DFT results

PET-OMat-S (machine-learned potential) run on Sr3BrCl5 in No. 38 finished: mean atomic volume = 28.5 Å³ per atom